Task: estimate the DFT-r2SCAN result for Ga_{In} in Ni₃Au₂In₂ intermetallic (R3̄m) (x_Ga = 12.5%).
Answer: electronic DOS in a window of about ±0.4 eV centered on the Fermi energy 0.562 states/eV per atom

Q: What does r²SCAN+SOC give for NaCrSe2 (R3m)?
A: The max. atomic spin moment m_s is 3.171 Bohr magnetons and the maximum absolute m_orb over all atomic sites is 0.003 Bohr magnetons.
In experiments on NaCrSe2 (R-3m), the ordered moment is 2.3 μB (for Cr, neutron diffraction).

Task: estimate the DFT-PBEsol result for Mg₁₂Sc intermetallic (I4/mmm).
Answer: electronic DOS in a window of about ±0.4 eV centered on the Fermi energy 0.481 states/eV per atom

Task: estimate the DFT-HSE06 result for neutral Se_{S} (site 1 of 4) in ordered CdS₀.₅Se₀.₅ (R3m) (48-site supercell).
Answer: theoretical largest eigenvalue gap in the neighborhood of the Fermi level 1.552 eV and theoretical occupied-unoccupied gap 1.552 eV

Task: estimate the DFT-HSE06 result for a (010)-oriented Cu₂SiTe₃ surface (Cc) (film 12.5 angstroms in thickness) (remark: doubtful: it includes the strain energy of another functional's geometry).
Answer: surface energy 0.47 J/m^2

Q: What does vdW-DF3-opt2 give for a (001) film of Au₃Cu₂ intermetallic (film thickness ca. 13 Å, Miller indices {111} in the underlying tetragonal lattice, Zn substitution at the outermost Au positions)?
A: The theoretical E_g is 0.00 eV.

Q: What does DFT-r2SCAN give for copper nickel germanide (Cu₂Ni₃Ge₂) (R3̄m)?
A: The cell parameter a is 3.964 angstrom and the unit-cell parameter c is 18.67 angstrom.

Q: What does HSEsol+SOC give for a (101̄0) slab of Mg₆In₂Ga intermetallic (P6̄2m) (film 6.9 angstroms in thickness)?
A: The theoretical E_g is 0.00 eV.

Q: What does DFT-r2SCAN give for Al substituting for Zn (site 6 of 6) in HgZn3S3Se (P3m1) (1 in 18) (remark: doubtful)?
A: The theoretical largest eigenvalue gap in the neighborhood of the Fermi level is 0.411 eV.

Task: estimate the DFT-PBEsol result for a sheet of Mo₃S₅Te (remark: doubtful).
Answer: IP 5.33 eV

Q: What does DFT-r2SCAN give for V₃Ni intermetallic (Pm3̄n)?
A: The B_0 is 215 GPa.

Task: estimate the LDA+U result for neutral Liᵢ in calcium iron gallium oxide (CaFeGaO₄) (Cmcm) (28-site supercell).
Answer: total spin magnetic moment of the cell 1 Bohr magnetons and max. atomic spin moment m_s 4.074 Bohr magnetons

Task: estimate the DFT (LDA) result for a (100) slab of lead tin telluride (Pb₄SnTe₅) (Immm) (film 4.5 angstroms in thickness).
Answer: IP 4.76 eV

Task: estimate the DFT-HSE06 result for a (112̄0) slab of iron germanide (Fe₅Ge) (P3̄m1) (film 6.0 angstroms in thickness).
Answer: magnetic moment 2.37 μB per atom

Task: estimate the DFT-r2SCAN result for neutral Mo_{W} (site 2 of 2) in TiW₂MoAl₁₂ intermetallic (Pmm2) (32-site supercell, all Δμ = 0 relative to the elemental phases).
Answer: defect formation enthalpy ΔH_f -0.69 eV

Task: estimate the DFT-PBEsol result for GaAl₂Ir₃Sr₃Ba₃ (Cm).
Answer: ΔH_f -0.39 eV atom⁻¹

Q: What does DFT (LDA) give for a sheet of zirconium vanadium telluride (ZrVTe₄) (P2/m) (1-layer)?
A: The max. atomic spin moment m_s is 1.301 Bohr magnetons.

Q: What does AK13 give for Sb_{Se} (site 1 of 3) in Cd₇Se₃Te₄ (R3m) (1-in-9 replacement)?
A: The max. atomic spin moment m_s is 0.257 Bohr magnetons.

Q: What does AM05 give for Ge_{O} in delafossite copper indium oxide (R3̄m) (1-in-26 replacement)?
A: The total spin magnetic moment of the cell is 2.001 Bohr magnetons and the max. atomic spin moment m_s is 0.396 Bohr magnetons.

Task: estimate the DFT-r2SCAN result for LaScPd₆ intermetallic (P4/mmm).
Answer: electronic DOS in a window of about ±0.4 eV centered on the Fermi energy 0.419 states/eV per atom

Task: estimate the DFT-PBEsol result for rubidium scandium telluride (RbScTe₂) (P6₃/mmc).
Answer: m_h* (harmonic average over directions) 0.314 mₑ, Voigt–Reuss–Hill shear modulus 19.00 GPa, E_VRH 47.70 GPa, C11 55.38 GPa and C12 20.83 GPa

Task: estimate the vdW-DF2 result for Ag substituting for Hg (site 3 of 3) in CdHg3ZnS5 (Cm) (1 in 9) (remark: doubtful: it includes the strain energy of another functional's geometry).
Answer: substitutional energy 0.16 eV

Q: What does DFT-PBEsol give for CdCs₂GeTe₄ (I4̄2m)?
A: The m_e* is 0.37 mₑ.

Task: estimate the DFT-r2SCAN result for zirconium zinc indium carbide (Zr₄ZnInC₂) (P6̄m2).
Answer: electronic DOS in a window of about ±0.2 eV centered on the Fermi energy 0.612 states/eV per atom